Calculated properties

With DFT (LDA), we obtain for CrVTi₄C₄ (C2/m) a shortest C–neighbor distance in the first coordination shell of 2.031 Å and a first-shell C bond distance (max.) of 2.073 Å.
With DFT-PBEsol, we obtain for TiMoCN (Cm) a shortest C–neighbor distance in the first coordination shell of 1.986 Å and a first-shell C bond distance (max.) of 2.152 Å.
With DFT-r2SCAN, we obtain for Ge₅C₇ (Cm) a shortest C–neighbor distance in the first coordination shell of 1.340 Å and a first-shell C bond distance (max.) of 2.172 Å.
Calculations on Zr₂CN (C2/m) with DFT (LDA) yield a shortest C–neighbor distance in the first coordination shell of 2.261 Å and a first-shell C bond distance (max.) of 2.327 Å.
Calculations on ordered Hf₀.₅Ti₂.₅WC₄ (C2/m) with DFT-r2SCAN yield a shortest C–neighbor distance in the first coordination shell of 2.139 Å and a first-shell C bond distance (max.) of 2.241 Å.
With DFT-PBE, we obtain for Sn₂Si₂Ge₃C (Cm) a shortest C–neighbor distance in the first coordination shell of 2.066 Å and a first-shell C bond distance (max.) of 2.312 Å.
With DFT-PBEsol, we obtain for CSi₇ (Cm) a shortest C–neighbor distance in the first coordination shell of 1.910 Å and a first-shell C bond distance (max.) of 2.082 Å.
With DFT-PBEsol, we obtain for SnSi3C2Ge2 (Cm) a shortest C–neighbor distance in the first coordination shell of 1.872 Å and a first-shell C bond distance (max.) of 2.224 Å.